* CsTh2Ga5 [R-3m, No. 166]: r2SCAN+rVV10 formation energy per atom -0.6 eV per atom
* NaYTiNbO6F [P4122, No. 91]: HSE06 calculated smallest direct band-gap energy Eg,dir 4.54 eV, calculated band-gap energy (incl. SOC) 4.54 eV, crystal density 4.58 g/cm^3, decomposition energy ΔEd (compound minus competing phases) 46 meV atom⁻¹
* PtZn3 [I4/mmm], (114) surface: r2SCAN work function φ 4.8 eV
* Y2NiSi [Amm2, No. 38]: r2SCAN crystal density 5.14 g/cm^3, decomposition energy ΔEd (compound minus competing phases) 43 meV atom⁻¹, atomisation energy per atom 5.05 eV per atom, DOS(EF) 0.76 per eV per atom